DFT results

MACE-MPA-0 (machine-learned potential) run on Ni2ZnSn2Pb2 (Cm) finished: mixing enthalpy with respect to R-3m Ni2ZnSn4 and R-3m Ni2ZnPb4 = 18.98 meV/atom